First-principles data

Calculations on N on S's site in wurtzite CdS (P63mc) with r²SCAN+rVV10 (remark: this charge state isn't settled) yield a distance from the N atom to its nearest neighbour, S (charge +3) of 1.59 Å, a displacement of the N atom from the lattice site (charge +3) of 2.48 Å, a distance from the N atom to its nearest neighbour, S (charge +2) of 1.68 Å, a displacement of the N atom from the lattice site (charge +2) of 1.37 Å, a distance from the N atom to its nearest neighbour, Cd (charge 0) of 2.19 Å and a displacement of the N atom from the lattice site (charge 0) of 0.03 Å.